non-crystalline In–Ga–Zn oxide with [In]:[Ga]:[Zn] = 1:1:4, O atom (bonded to 1 Ga and 3 Zn; 3.27 Å from the defect) at an O vacancy holding one H (charge -1; as H on metal; the missing O was bonded to 1 Ga and 2 Zn; nearest metals Ga at 1.6 Å, Zn at 1.7 Å, Zn at 2.3 Å, Zn at 3.1 Å and Zn at 3.2 Å) by LAK on r2SCAN geometries (remark: such values missed their lab check; a learned potential made the glass; metals trap two of the electrons, and in HSE06 such forms are almost never as stable as charge +1) -> quadrupole coupling C_Q of ¹⁷O -2.99 MHz